the reaction CH2CH* → C2H2* + H* on Mo/N-terminated β-Mo2N(001) was studied in harmonic transition-state theory on optB88-vdW//rev-vdW-DF2 (remark: the same calculation in rev-vdW-DF2 missed its lab check on barriers), where its log10 of the forward rate constant in s⁻¹ (200 °C) equals 9.8, its log10 of the forward rate constant in s⁻¹ (300 °C) equals 10.4, its log10 of the forward rate constant in s⁻¹ (400 °C) equals 10.8 and its log10 of the backward rate constant in s⁻¹ (300 °C, per site at unit coverages) equals 9.1. the Be–Ti pair (neutral atoms, isolated) (lowest-energy spin-unrestricted solution found) was studied in scalar-relativistic PBE0 (remark: unlike r2SCAN's), where its net number of unpaired spins (0.2 Å apart) equals 0.00, its net number of unpaired spins (0.25 Å apart) equals 0.00 and its net number of unpaired spins (1.5 Å apart) equals 0.00. Interstitial Ni diffusion in Ta (tantalum) (Im-3m, cubic) was studied in r2SCAN (remark: not checked against measurements), where its solution energy at the highest saddle (against bulk Ni) equals 2.48 eV. The reaction [C4H7O2]* + Hf(NMe2)4 → NMe2* + [C4H7O2]Hf(NMe2)3 (Hf(NMe2)4 = tetrakis(dimethylamido)hafnium) at a full inhibitor layer of butanoic acid (bound by nPrCOOH + NH2* → C4H7O2* + NH3; 4.3 per nm²) on NH₂/NH-terminated amorphous Si₃N₄ (4.3 NH₂/nm², 4.3 NH/nm²) (1.16 nm² supercell, gas pressure 10 Pa) was studied in transition-state theory on ωB97M-V//r2SCAN+rVV10 (remark: not checked against measurements; from a constrained structure, not a true saddle; its edge-sharing tetrahedra may be unusually reactive; one patch of a glass that a learned potential made; the final products' energy is unknown; the slab has a lower form; with estimated vibrations), where its log10 of the net rate per site in s⁻¹, ignoring competing reactions (150 °C) equals -52.3, its log10 of the net rate per site in s⁻¹, ignoring competing reactions (250 °C) equals -43.6 and its log10 of the net rate per site in s⁻¹, ignoring competing reactions (350 °C) equals -37.7. An O atom (bonded to 2 In and 2 Zn; 3.64 Å from the defect) at interstitial H (charge +1; as a hydroxyl; nearest metals Zn at 2.5 Å, In at 2.6 Å, Ga at 2.6 Å, In at 3.3 Å and Ga at 3.4 Å) in amorphous In-Ga-Zn oxide (In:Ga:Zn = 4:2:3) was studied in LAK on r2SCAN geometries (remark: such values missed their lab check; a learned potential made the glass; includes a lasting rearrangement of the glass), where its quadrupole coupling C_Q of ¹⁷O equals -2.43 MHz. Nb(CH₂)(CH₃)(ads) on NbSi₂(10-12) with Si termination was studied in rev-vdW-DF2, where its longest C-H bond length within the adsorbate equals 1.12 Å. Hf-site Au in monoclinic hafnium oxide (charge 0, spin 1/2, about C1 symmetry, nucleus: Hf with 7 O at 2.07 to 2.16 Å, 2.07 Å from the atom with the most spin) was studied in r2SCAN on HSE06 geometries (remark: this charge is never the stable one), where its net spin on the atom (in its Voronoi cell) equals -0.017 electrons. Within scalar-relativistic LDA, the S–Te pair (neutral atoms, isolated) (ΔE = E_pair − ΣE_atom, lowest electronic state identified) (remark: not checked against measurements; the basis may hold a barely bound electron too tightly) is found to have an interaction energy (0.4 Å apart) of 2782.5 eV.